Calculated properties

T-phase (P42/nmc) Hf0.5Zr0.5O2 (001) film with 8 layers of metal ions and vacuum on both sides, orientation given in the axes of a 3.6 × 3.6 × 5.2 Å cell, Hf planes alternating with Zr planes, both faces clean / r²SCAN+rVV10 (remark: not checked against measurements) / tensile (+) or compressive (−) surface stress along the cell's 5.06 Å axis: 2.10 N/m / diagonal component of the surface stress tensor perpendicular to the 5.06 Å lattice vector (tension taken as positive): 2.20 N/m / absolute off-diagonal component of the surface stress tensor, with one axis along the 5.06 Å cell edge: 6.02 N/m